DFT results

With HSE06, we obtain for O8 Te1 Ti3 [No. 13] a theoretical Eg of 3.29 eV.
With HSE06, we obtain for Mg2 O6 Sb1 Y1 [No. 12] a theoretical Eg of 5.21 eV.